surface reaction N2O(ads) → N2(ads) + O(ads) on Mo(110) precovered with 2.3 ethylcyclopentadienyl groups per nm², 1.75 nm² cell
functional: harmonic transition-state theory on optB88-vdW//rev-vdW-DF2
remark: the same calculation in rev-vdW-DF2 missed its lab check on clean surfaces' barriers
log10 of the reverse rate constant in s⁻¹ at 300 °C, per site at unit coverages: -10.5
log₁₀ of the reaction probability per gas-surface collision at 300 °C, without blocking by the layer: 0.0